DFT results

Hf3Rh2PdAl3 intermetallic (P-62m), (10-10) face, 18.5 Å thick; BEEF-vdW; calculated band gap: 0.00 eV
MgYAl4, (100) film, about 9 Å thick ({11-20} on the underlying hexagonal axes), with Ag for the outermost Mg; HSEsol; calculated band gap: 0.00 eV
Ir3Pt intermetallic (I4/mmm), (100) face, 7.7 Å thick; vdW-DF2; calculated band gap: 0.00 eV
Sn2Ca2AsP, (110) slab, thickness ≈ 12 Å, Sr substituted for the outermost Ca; HSE06; calculated band gap: 0.00 eV
RuZn3, (100) film, about 7 Å thick, with Li for the outermost Zn; HSE06; calculated band gap: 0.00 eV
terbium nickel germanide (TbNi2Ge2) (I4/mmm); HSE06; calculated band gap: 0.00 eV
lithium manganese iridium oxide (LiMnIrO6) (P312); BEEF-vdW (remark: doubtful); calculated band gap: 0.00 eV
magnesium zinc selenide (Mg4ZnSe5) (R3m), (11-20) face, 8.3 Å thick; HSE06; calculated band gap: 3.50 eV
lanthanum cobalt carbide (LaCoC) (P21/c), (010) face, 9.4 Å thick; HSE12s+SOC; calculated band gap: 0.00 eV
LiTlSe2 (I-42d); HSE06; calculated band gap: 1.69 eV
Ga4N3P, (11-20) film, about 8 Å thick (on the ordered crystal's own axes), with As for the outermost P; HSE12; calculated band gap: 1.53 eV
vanadium nickel germanide (VNiGe) (Pnma), (001) face, 7.0 Å thick; LDA (VWN); calculated band gap: 0.00 eV
Sc2Cu2In intermetallic (P4/mbm), (100) face, 7.1 Å thick; SCAN+rVV10; calculated band gap: 0.00 eV
potassium sodium zinc selenide (KNaZnSe2), (001) slab, roughly 8 angstroms thick, using the ordered phase's crystallographic axes, outermost selenium atoms replaced by sulfur; HSE06; calculated band gap: 3.07 eV
Sn2Ga3IrScY2 (Amm2); HSE06; calculated band gap: 0.00 eV
copper aluminum germanide (CuAlGe) (F-43m), (110) face, 10.1 Å thick; HSE06; calculated band gap: 0.00 eV
ScCr5 intermetallic (C2/m); HSE06; calculated band gap: 0.00 eV
cadmium tin zinc telluride (CdSnZn2Te4) (C2/m), (100) face, 6.8 Å thick; HSE06; calculated band gap: 0.00 eV
SrZn intermetallic, (001) slab, thickness ≈ 12 Å, Cd substituted for the outermost Zn; PBEsol; calculated band gap: 0.00 eV
VCrPt6 (P4/mmm); HSE06; calculated band gap: 0.00 eV
InGa3Al2As6 (C2), (100) surface, 12.1 Å film; HISS+SOC; calculated band gap: 1.77 eV
indium gold germanide (InAu7Ge2) (I4/mmm); PBEsol; calculated band gap: 0.00 eV
Zr2V3Pt intermetallic (P63/mmc), (10-10) face, 4.4 Å thick; HSE06; calculated band gap: 0.00 eV
AgIn5 (P4/mmm), (110) surface, 9.2 Å film; HISS; calculated band gap: 0.00 eV